First-principles data

We ran transition-state theory on optB88-vdW//r2SCAN+rVV10 on imidazole adsorbed on methyl-terminated amorphous SiO2 with residual OH (2.8 Si-CH3 and 1.4 OH per nm²), a model of SiOCH (1.45 nm² cell) (remark: not checked against measurements; one patch of a glass that a learned potential made; the slab may have a lower form) and found that its Arrhenius activation energy of molecular desorption (250 °C) is 1.11 eV, its log10 of the rate constant of molecular desorption in s⁻¹ (150 °C) is 4.3, its log10 of the rate constant of molecular desorption in s⁻¹ (250 °C) is 6.8, its log10 of the rate constant of molecular desorption in s⁻¹ (350 °C) is 8.5 and its log10 of the rate constant of molecular desorption in s⁻¹ (450 °C) is 9.8.